First-principles data

Ca2Pd5Bi3 (No. 36) / r2SCAN / formation energy -0.56 eV/atom
YAu2ZnGa2 (P-3m1) / r2SCAN / shear modulus 21.1 GPa / Young's modulus 59.2 GPa / Poisson ratio 0.40 / density 10.2 g/cm³ / hydrostatic bulk modulus 96.9 GPa / universal anisotropy index 2.4